| Crystal | Symmetry | System | Functional | Net moment [μB per atom] |
|---|---|---|---|---|
| tetragonal FeCo2PdN | P4/mmm | +2.25% shear strain between [110] and [001] | DFT (r2SCAN) | 1.3 |